First-principles data

Within DFT (r2SCAN), an O atom (neighbours Zn at 2.04 Å (which has 4 O), In at 2.11 Å (5 O), In at 2.15 Å (6 O), In at 2.20 Å (5 O)) in amorphous InGaZnO4 with a low mass density of 4.75 g cm⁻³ (pristine, quenched model 5) (remark: not checked against measurements; a learned potential made the glass) is found to have an initial-state O 1s binding energy relative to the average for oxygen in the defect-free film of 0.00 eV.
A Si atom (in a molecule with no bond to the surface; bonded to N and 3 C) of intact adsorbed SiMe3(NEt2) on low-cristobalite SiO2 (101) facet terminated by single silanols at 4.9/nm² (areal coverage of 0.61 per square nanometer) was studied in r2SCAN on r2SCAN+rVV10 geometries, where its ground-state Bader charge of Si equals 2.85 e, its Bader charge on Si in the core-hole state, including the charge of the hole equals 2.06 e and its gain in QTAIM electron population of the adsorbate due to the core hole (exaggerates the charge transfer) equals 0.07.
Within one-shot HSE06 on r2SCAN+rVV10 orbitals and geometries, an isolated slab with 5 metal-atom layers built from bulk Fm-3m HfO2 in the (111) orientation (at +3% biaxial strain, bare, held to its symmetry) (remark: this method missed its lab check; keeps its phase only while its symmetry is held; the k-mesh can miss a band edge) is found to have an ionization energy from the bulk VBM averaged over both surfaces of 7.64 eV.
Within r2SCAN+rVV10, the etch step *RuO2F + *F → RuO2F2(g) (the Ru is an adatom, and takes F from the terrace) on F-covered Ru(0001) (4.0 F atoms per nm² on the terrace) (1.01 nm^2 surface supercell) (remark: not checked against measurements) is found to have an E_rxn to the isolated products of 5.53 eV.
Within r2SCAN+rVV10, HfCp(NMe2)3 adsorbed on Si(110), with one H on each top Si atom (0.80 intact molecules per nm²) is found to have an energy cost of deforming the surface to its adsorbed geometry of 0.01 eV, an energy cost of distorting the adsorbate from its free geometry to its adsorbed geometry of 0.04 eV, an adsorbate-surface interaction energy relative to the deformed fragments of -0.62 eV and a nonlocal dispersion contribution to the adsorption energy of -0.50 eV.
CH3CH(CH3)O* dissociation to CH3C(CH3)O* + H* at the (110) surface of molybdenum was studied in r2SCAN+rVV10//rev-vdW-DF2 (remark: the same calculation in rev-vdW-DF2 missed its lab check), where its ETS − EIS, with the adsorbed reactant as initial state equals 0.83 eV.